At the RPBE//r²SCAN+rVV10 level, the reaction HfCl4 → HfCl3* + Cl* on bare rhodium(111) (cell footprint 0.99 nm²) (remark: r2SCAN+rVV10 missed its lab check on barriers; its electronic state is in doubt; r2SCAN+rVV10's magnetism here may be an artefact) shows an activation barrier (from the adsorbed state) of 0.23 eV and a transition-state energy (relative to the separated reactants) of -0.07 eV.
According to PBEsol ΔSCF on r²SCAN+rVV10 geometries, a C atom (in C2H6N; bonded to 3 H and N; one of 2 alike) of the adsorbed product of the step SiMe3(NMe2) → SiMe3* + NMe2* on bare, unpassivated (100) TiN (surface coverage 0.86 nm⁻²) (remark: not checked against measurements; the product may have lower forms; the hole is probably overscreened in this small cell) has a core-level C 1s binding-energy shift (relative to C bonded to 3 H and N in gaseous SiMe3(NMe2), after adding the adsorbate-free surface's work function) of -2.15 eV.
At the r²SCAN with half a core hole level, the mean spectrum of 8 random O atoms in amorphous In-Ga-Zn-O (In:Ga:Zn = 1:2:1) (pristine structure from quench run 2, 1 eV line broadening, absolute energy scale set by the measured peak of ZnO) (remark: such values missed their lab check; a learned potential made the glass) shows an onset of the O K-edge absorption (where the cross-section reaches 0.25 Mb) of 531.85 eV, a centroid of the O K-edge absorption (over 528 to 548 eV) of 539.01 eV, a peak energy of the O K-edge absorption (1st of 2 peaks) of 535.7 eV and a peak energy of the O K-edge absorption (2nd of 2 peaks) of 538.3 eV.
According to transition-state theory on RPBE//r²SCAN+rVV10, the etch step (*Ge)(*GeH)(*Si)Si(OH) + HF(g) → (*Ge)(*Si)SiF(OH) + *GeH2 (HF breaking the Si-Ge dimer bond) on slab of Si0.5Ge0.5(100) with OH and H bonded to the Si and Ge atoms of each dimer, respectively, on alternating sides of the row (target Si bound before the step to O at 1.66 Å, another Si at 2.36 Å and two Ge neighbours at 2.40 and 2.46 Å, 2.46 Å bond severed, in-plane cell area 1.22 nm²) (remark: r2SCAN+rVV10 missed its lab check on barriers; one random arrangement of the alloy) has a log10 of the rate of crossing the barrier in s⁻¹ (from the gas at 1 Torr, per free site, 25 °C) of -18.4, a log10 of the rate of crossing the barrier in s⁻¹ (from the gas at 1 Torr, per free site, 250 °C) of -9.3, a log10 of the rate of crossing the barrier in s⁻¹ (from the gas at 1 Torr, per free site, 600 °C) of -4.4, a log10 of the rate constant of crossing the barrier in s⁻¹ (from the adsorbed state, 25 °C) of -13.2, a log10 of the rate constant of crossing the barrier in s⁻¹ (from the adsorbed state, 250 °C) of -2.0 and a log10 of the rate constant of crossing the barrier in s⁻¹ (from the adsorbed state, 600 °C) of 4.0.
According to HSE06 on r²SCAN+rVV10 geometries, Y-doped polar orthorhombic ZrO2 (Pca2₁) with Y on 6.25% of cation sites and charge-compensating vacancies on 1.56% of O sites (epitaxial constraint: polar phase (001), biaxial strain -3%, orientation of lowest energy for this phase, 1 SQS, Zr30Y2O63) (remark: not checked against measurements) has an energy relative to the polar Pca21 film of -55.7 meV per formula unit.
According to scalar-relativistic PBE0, a pair of neutral B and Re atoms in vacuum (lowest-energy electronic solution found, vs. two non-interacting atoms) (remark: not checked against measurements) has an interaction energy (0.2 Å apart) of 5996.2 eV, an interaction energy (0.25 Å apart) of 3650.6 eV, an interaction energy (0.3 Å apart) of 2383.8 eV, an interaction energy (0.35 Å apart) of 1617.2 eV, an interaction energy (0.4 Å apart) of 1124.1 eV and an interaction energy (0.45 Å apart) of 800.0 eV.
At the transition-state theory on HSE06-D3(BJ)//r²SCAN+rVV10 level, the reaction O-H* + SiH3Cl → O-SiH3* + HCl on amorphous SiO2 with 4.1 OH per 100 Å² of surface (in-plane cell area 1.45 nm², pressure of the gas 10 Pa) (remark: not checked against measurements; one patch of a glass that a learned potential made; the reference surface relaxed to a lower form; the slab has a lower form) shows a Arrhenius activation energy of desorption of the gaseous product (250 °C) of 0.34 eV and a log10 of the rate constant of desorption of the gaseous product in s⁻¹ (250 °C) of 11.9.
According to HSE06 hybrid DFT, interstitial O in amorphous In-Zn oxide (In:Zn = 1:5) (at a site where it rests at charge 0 as a peroxide ion, with O bonded to Zn at 2.05 Å, In at 2.39 Å, and O bonded to Zn at 2.03 Å, Zn at 2.22 Å, Fermi level at the conduction band minimum, against ½O2) (remark: a learned potential made the glass; not checked against measurements, and a related check on crystals missed; one site in one model) has a formation energy (charge 0) of 0.43 eV and a formation energy (charge -2) of -0.37 eV.
According to r²SCAN+rVV10, an isolated Zr atom on suspended single-layer h-BN with a V_B defect whose 3 nearest-neighbour atoms are replaced by O (at its energetically most favourable site) has a distance from the sheet's mid-plane of 1.24 Å, a Bader charge of Zr of 1.45 e, a Hirshfeld moment of Zr of 0.31 μB, a net spin moment of 0 μB, a shortest Zr-O distance of 1.92 Å and a shortest Zr-B distance of 2.27 Å.
According to DD-PBE0 on HSE06 geometries, ruthenium incorporated on the indium sublattice (Ru(In)) in c-In2O3 (charge +2, spin 3/2, on the In site with 6 O at a mean 2.18 Å, about S6 symmetry, nucleus: In with 6 O at 2.10 to 2.33 Å, 3.36 Å from the atom with the most spin, mean of 6 alike) has a net spin on the atom (in its Voronoi cell) of 0.009 electrons.
According to r²SCAN+rVV10, a polar o-phase (Pca21) Hf0.5Zr0.5O2 (101) film with 8 layers of metal ions and vacuum on both sides (polar axis c, Hf and Zr in alternate planes, at -1.5% biaxial strain, with 1 × (OH⁻ added on the positive face and H⁺ added on the negative face) per 36 Å² cell) (remark: not checked against measurements) has a mean bond length in cation layer 1 (counted from the polarization's positive face) of 2.068 Å, a mean bond length in cation layer 2 (counted from the polarization's positive face) of 2.162 Å, a mean bond length in cation layer 3 (counted from the polarization's positive face) of 2.142 Å, a mean bond length in cation layer 4 (counted from the polarization's positive face) of 2.131 Å, a mean bond length in cation layer 5 (counted from the polarization's positive face) of 2.130 Å and a mean bond length in cation layer 6 (counted from the polarization's positive face) of 2.129 Å.
According to r²SCAN+rVV10, the reaction Ti(NMe2)4 → Ti(NMe2)3* + NMe2* (Ti(NMe2)4 = tetrakis(dimethylamido)titanium) at a full inhibitor layer of acetylacetone (enol) (bound by Hacac → C5H7O2* + ½ H2; 2.5 per nm²) on bare ruthenium(0001) (cell footprint 1.57 nm²) (remark: not checked against measurements; the inhibitors move aside, over an unknown barrier) has a reaction energy (from the separated reactants to the adsorbed products) of 0.63 eV.
According to r²SCAN+rVV10, a 6-atom Ru cluster on bare IrO2(110) (lowest form found, unreacted with the surface) (remark: this method missed its lab check; the thin slab distorts) has an energy per atom relative to the bulk metal of 1.26 eV, a binding energy per atom against free atoms (positive if bound) of 5.41 eV, an energy to split into adsorbed clusters of 4 and 2 atoms of 0.67 eV and an energy to split into adsorbed clusters of 3 and 3 atoms of 1.96 eV.
At the HSE06 hybrid DFT level, wurtzite GaN with In on 25% of the cation sites (stress-free, one quasi-random Ga36In12N48 cell, single domain) (remark: the same calculation in r2SCAN+rVV10 missed its lab check) shows a piezoelectric constant d33 of 3.6 pm/V, a piezoelectric constant d31 of -1.8 pm/V, a piezoelectric constant d15 of -3.8 pm/V and a piezoelectric constant d33,f of a clamped film (along c) of 2.61 pm/V.
According to r²SCAN+rVV10//rev-vdW-DF2, the reaction ScCp2Cl(g) + 2 [Al(N(CH3)2)3]2(g) → Al3Sc(s) + AlCl(g) + 12 CH3NCH2(g) + 5 C2H2(g) + 6 H2(g) (remark: this method missed its lab check, putting depositions too far uphill) has an electronic reaction energy of 37.72 eV, a reaction free energy with each gas at 1 bar (200 °C) of 19.02 eV, a reaction free energy with each gas at 1 bar (300 °C) of 15.70 eV and a reaction free energy with each gas at 1 bar (400 °C) of 12.37 eV.
At the CCSD(T)//ωB97X-D3(BJ) level, the gas-phase dissociation Mg(vinyl)Cl → Mg(vinyl) + Cl (remark: not checked against measurements) shows a bond dissociation energy at 0 K of 4.90 eV.
According to r2SCAN meta-GGA, a Ga atom (bonded to 4 O; 3.34 Å from the defect) at interstitial H (charge -1; as a hydroxyl; nearest metals Zn at 2.4 Å, In at 2.6 Å, In at 3.0 Å, Ga at 3.2 Å and Ga at 3.2 Å) in low-density non-crystalline InGaZnO4 (mass density 5.24 g/cm³) (remark: such values missed their lab check; a learned potential made the glass; metals trap two of the electrons, and in HSE06 such forms are almost never as stable as charge +1; includes a lasting rearrangement of the glass; the sign means little, as η is near 1) has a quadrupole coupling C_Q of ⁷¹Ga of 14.9 MHz and a field-gradient asymmetry η of 0.93.
At the PBEsol + Landauer transport level, interstitial F at the (211) twin boundary in θ-CuAl2 (1.36 solute atoms per nm²) (remark: the same calculation in r2SCAN missed its lab check on pure metals' clean boundaries; may include another fault beside the boundary; may not be converged) shows a specific resistance added to the clean boundary's of 0.049 fΩ m², a specific resistance of 0.916 fΩ m², a mean electron reflection probability of 47.5 % and a Landauer conductance per area of 0.5182 ×10¹⁵ S/m².
At the r2SCAN meta-GGA level, an O atom (bonded to 2 In and 2 Zn; 3.89 Å from the defect) at an O vacancy holding two H (charge +2; as one H on metal and a hydroxyl; the missing O was bonded to 1 In and 3 Zn; nearest metals Zn at 2.0 Å, Zn at 2.3 Å, Zn at 2.4 Å, In at 2.4 Å and Zn at 3.2 Å) in non-crystalline In-Zn oxide of metal composition In:Zn = 1:3 (remark: not checked against measurements; a learned potential made the glass; without the cell's charged background, about 0.2 eV higher per unit of positive charge; with the core hole its sign may differ) shows an initial-state O 1s binding-energy shift (relative to its element's mean in the defect-free film) of 0.25 eV and an initial-state O 1s binding-energy shift (relative to the same atom without the defect) of 0.13 eV.
According to rev-vdW-DF2//r²SCAN+rVV10, the reaction AlBr2* + F* + HBr(g) → AlBr3* + HF(g) at a top Al atom (originally bonded to 5 F) on α-AlF3(01-12) at its fivefold site (1.92 nm² cell) (remark: not checked against measurements; a state may be metastable) has a reaction energy of the ligand's uptake of 1.55 eV.
At the PBEsol on rescaled r²SCAN geometries level, a freestanding (111) thin film (t = 0.74 nm) of NiAl [Pm-3m, #221] (9 atomic layers, Al-terminated on both sides, ordered O adlayer of 7.1 atoms/nm² on the top surface) shows a density of states at the Fermi level (per atom of the conductor) of 0.306 states/(eV atom).
At the rev-vdW-DF2 level, Al(C2H5)2 on Al/Ir-terminated IrAl(110) (remark: this method missed its lab check) shows a formation energy (against Al(s), CH4(g) and H2(g)) of 0.85 eV.
At the RPBE at r²SCAN's lattice level, the hydrogen–boron complex (H(i)–B(Si)) in 4H-SiC (4H polytype, charge 0, C3v symmetry, local vibrational mode: the 2nd highest of 3, in a phonon gap) (remark: its lab check passed, but had no case like this) shows a harmonic wavenumber (96-site cell, one k-point) of 668 cm-1.
At the r²SCAN+rVV10 level, the reaction O-H* + O-GaEt2* → (O)2GaEt* + C2H6 (later ligand exchange; following O-H* + GaEt3 → O-GaEt2* + C2H6; the grafted Ga is bonded to one O and one OH of the surface) on hydroxylated β-Ga2O3(010) surface (5.8 terminal OH nm⁻², 5.8 bridging OH nm⁻²) (cell cross-section 1.37 nm² parallel to the surface) shows a Bader charge of the reacting Ga atom at the transition state of 1.69 e and a Bader charge of the reacting C atom at the transition state of -0.40 e.
According to a collision-limit estimate on ωB97M(2)//PBE0-D3(BJ), the gas-phase reaction BiH2(NEt2) → BiH2 + NEt2 (remark: not checked against measurements) has a log10 of an upper bound on the high-pressure rate constant in s⁻¹ (200 °C) of 0.4, a log10 of an upper bound on the high-pressure rate constant in s⁻¹ (300 °C) of 3.5 and a log10 of an upper bound on the high-pressure rate constant in s⁻¹ (400 °C) of 5.7.
According to DD-PBE0 on HSE06 geometries, the hydrogen–nitrogen complex (H(i)–N(O)) in argutite (GeO2) (charge +1, spin 1/2, about Cs symmetry, nucleus: H with 1 O at 0.99 Å, part of the defect, 2.85 Å from the atom with the most spin) has an isotropic ¹H hyperfine coupling a of 0.93 MHz, an axial ¹H hyperfine coupling b (A∥ = a + 2b) of 2.96 MHz and a net spin on the atom (in its Voronoi cell) of 0.000 electrons.
According to HSE06 ΔSCF on r²SCAN+rVV10 geometries, a Hf atom (in Cl2Hf; bonded to 2 Cl, and to 4 O of the surface) of the adsorbed product of the step HfCl3* → HfCl2* + Cl* (earlier: HfCl4 dissociates at its bond to Cl) on clean (10-10) surface of wurtzite ZnO (surface coverage 0.75 nm⁻²) (remark: not checked against measurements; the product may have lower forms; less sure for a transition metal in a compound) has a core-level Hf 4f7/2 binding-energy shift (relative to Hf bonded to 4 Cl in gaseous HfCl4) of -2.36 eV.
At the vdW-DF2 level, B2H6 on a (2×1)-O overlayer at threefold hollows on W(110), θ_O = 1/2 ML (0.88 intact molecules per nm²) (remark: not checked against measurements; at best metastable, as a reacted form is lower in r2SCAN+rVV10) shows an adsorption energy (negative if bound) of -0.29 eV.
According to RPBE//rev-vdW-DF2, the reaction Ti(C6H6)2(g) + 3 SiH3Cl(g) → TiSi2(s) + 2 C6H6(g) + SiHCl3(g) + 4 H2(g) (remark: this method missed its lab check, putting depositions too far uphill) has an electronic reaction energy of -2.11 eV, a reaction free energy with each gas at 1 bar (200 °C) of -3.67 eV, a reaction free energy with each gas at 1 bar (300 °C) of -3.97 eV and a reaction free energy with each gas at 1 bar (400 °C) of -4.28 eV.
At the rev-vdW-DF2 level, the reaction CCO* → CO* + C* on Co(0001) shows a C-C distance in the transition state (breaking bond) of 1.79 Å, a magnitude of the transition state's imaginary frequency (rigid slab) of 420 cm-1, a net Bader charge on the adsorbate in the transition state of -0.72 e and a zero-point correction to the forward barrier of -0.06 eV.
At the LAK level, Sr2Au6Zn3 [R-3c, #167] (structure optimized with r2SCAN) shows a product ρλ of resistivity and mean free path (constant mean free path, along a) of 19.0 ×10⁻¹⁶ Ω m², a product ρλ of resistivity and mean free path (constant mean free path, along c) of 17.6 ×10⁻¹⁶ Ω m² and a product ρλ of resistivity and mean free path (constant mean free path, from the conductivity's mean over directions) of 18.5 ×10⁻¹⁶ Ω m².
According to PBEsol (partly with r²SCAN force constants) + T-matrix and Boltzmann transport, Mg on In's site in zinc-blende InP [F-43m] (charge -1, no free-carrier scattering, 1e20 defects/cm³) (remark: the same calculation in r2SCAN missed its lab check on dopants that give free carriers; the defect's scattering is probably a little low; the change in the bonds probably reaches beyond the atoms calculated) has a reduction of the lattice thermal conductivity at 300 K of 48 % and an added thermal resistivity at 300 K of 18 m K/kW.